## SiGe:Sb (F-43m, N_Sb = 8.7×10²⁰ cm⁻³, 3.7% of Si sites), neutral dopants arranged periodically in an ordered alloy, fixed undoped r2SCAN cell, without spin-orbit interaction
r2SCAN results
remark: not checked against measurements
electron Fermi energy (EF − Ec) from the unperturbed host band structure at the same carrier concentration: 0.260 eV
rigid-band DOS at EF of the host at the same n-type carrier concentration: 5.3e+21 per eV per cm³

## Si3Ge (P-4m2) with Bi on 4.17% of the Si sites (1.5×10²¹ cm⁻³), ordered alloy, periodic array of neutral dopants, site beside 2 Si and 2 Ge, at the undoped r2SCAN lattice, site symmetry mm2, no spin-orbit coupling
TASK on r²SCAN geometries results
remark: not checked against measurements; another form is close in energy, and other methods may prefer it; the sampled k-points may miss some valleys
EF − EC: 0.507 eV